DFT results

Within PBE0-D3(BJ), the gas-phase reaction Zr(OMe)3(SH) → Zr(OMe)3 + SH is found to have a reactant Zr-S distance to the leaving group of 2.494 Å, a total Wiberg-Mayer bond order to the leaving ligand of 0.90, a relaxed force constant of the bond that breaks of 165 N/m, a Q_Bader(L), L = leaving ligand, reactant geometry of -0.63 e and a non-ZPE-corrected dissociation energy to fragments in their unrelaxed geometries of 405 kJ/mol.